Crystal, Symmetry, System, Functional, Result
Nb₂MoSi₂, P4/mbm, -, HSE06 hybrid DFT, density of states within about 0.2 eV of the Fermi level 0.433 states/eV per atom; shear modulus (Hill average) 138.0 GPa; Young's modulus (Hill average) 344.0 GPa; elastic constant C11 417.2 GPa; elastic constant C12 144.6 GPa; elastic constant C13 149.4 GPa
Sc₃HfCo₄, Pmmm, (001)-plane biaxial strain: +0.75%, r2SCAN meta-GGA, density of states within about 0.2 eV of the Fermi level 0.344 states/eV per atom; spin polarisation near the Fermi level 41.26 %; largest spin moment on one atom 1.057 μB
Cr4NiGaC2, P-6m2, +1.5% uniaxial strain along [11-20], DFT (PBEsol), "density of states within about 0.2 eV of the Fermi level 1.024 states/eV per atom; energy relative to the unstrained cell 2.116 meV/atom; uniaxial stress, positive in tension 4.391 GPa"
MoP₂, Cmc2₁, -0.75% uniaxial deformation along [100], vdW-DF-cx, density of states within about 0.2 eV of the Fermi level 0.163 states/eV per atom